Calculated properties

With r2SCAN+rVV10, we obtain for rhombohedral RbDyO$_{2}$(10-11) covered by chalcopyrite MgGeP$_{2}$(110) a W$_{sep}$ of 1.15 J m⁻², a shortest nearest-neighbour distance across the interface of 1.73 Å and an interface dipole of 4.58 eV.

Calculations on cubic Pd$_{13}$Te$_{3}$(111) covered by cubic MgPd(111) with r2SCAN+rVV10 yield a W$_{sep}$ of 3.42 J m⁻², a shortest nearest-neighbour distance across the interface of 2.63 Å and a contact potential difference Φ(MgPd) − Φ(Pd$_{13}$Te$_{3}$) of -1.25 eV.

With r2SCAN+rVV10, we obtain for fluorite CaF$_{2}$(110) covered by orthorhombic Ca$_{3}$GeO(121) a W$_{sep}$ of 1.14 J m⁻², a shortest nearest-neighbour distance across the interface of 2.23 Å and an interface dipole of 0.901 eV.

Calculations on monoclinic CuNbO$_{3}$(021) covered by trigonal CaMg$_{2}$Sb$_{2}$(0001) with r2SCAN+rVV10 yield a W$_{sep}$ of 1.04 J m⁻², a shortest nearest-neighbour distance across the interface of 2.03 Å and an interface dipole of -0.746 eV.

Calculations on hexagonal MoTe$_{2}$(0001) covered by orthorhombic Pb$_{3}$O$_{4}$(110) with r2SCAN+rVV10 yield a W$_{sep}$ of 0.320 J m⁻², a shortest nearest-neighbour distance across the interface of 3.54 Å and an interface dipole of -0.0696 eV.

With r2SCAN+rVV10, we obtain for orthorhombic Sb$_{2}$Se$_{3}$(101) covered by cubic Rb$_{2}$O(111), coincidence cell 3 a W$_{sep}$ of 0.334 J m⁻², a shortest nearest-neighbour distance across the interface of 3.35 Å and an interface dipole of -2.99 eV.

Calculations on C49 ZrSi$_{2}$(010) covered by rhombohedral Bi$_{4}$Se$_{3}$(0001), coincidence cell 3 with r2SCAN+rVV10 yield a W$_{sep}$ of 1.90 J m⁻², a shortest nearest-neighbour distance across the interface of 2.63 Å and a contact potential difference Φ(Bi$_{4}$Se$_{3}$) − Φ(ZrSi$_{2}$) of 1.74 eV.

Calculations on orthorhombic BaCl$_{2}$(100) covered by scheelite-type ZrGeO$_{4}$(001) with r2SCAN+rVV10 yield a W$_{sep}$ of 0.438 J m⁻², a shortest nearest-neighbour distance across the interface of 2.71 Å and an interface dipole of 0.0250 eV.

With r2SCAN+rVV10, we obtain for rock-salt ThP(100) covered by rock-salt PaAs(100) a W$_{sep}$ of 2.53 J m⁻², a shortest nearest-neighbour distance across the interface of 2.83 Å and a contact potential difference Φ(PaAs) − Φ(ThP) of 0.368 eV.

With r2SCAN+rVV10, we obtain for hexagonal Hf$_{5}$Si$_{3}$(10-11) covered by hexagonal Tb(0001) a W$_{sep}$ of 2.97 J m⁻², a shortest nearest-neighbour distance across the interface of 2.83 Å and a contact potential difference Φ(Tb) − Φ(Hf$_{5}$Si$_{3}$) of -0.597 eV.

Calculations on I4/mmm Sr4P2O(001) on P-4m2 CdZnTe2(100) [zincblende (110)] with r2SCAN+rVV10 yield a W$_{sep}$ of 0.714 J m⁻², a shortest nearest-neighbour distance across the interface of 2.40 Å and an interface dipole of -1.31 eV.

Calculations on Fm-3m Al(110) on Pa-3 CoS2(100), fit 2 with r2SCAN+rVV10 yield a W$_{sep}$ of 1.27 J m⁻², a shortest nearest-neighbour distance across the interface of 2.26 Å and a contact potential difference Φ(Al) − Φ(CoS$_{2}$) of -0.498 eV.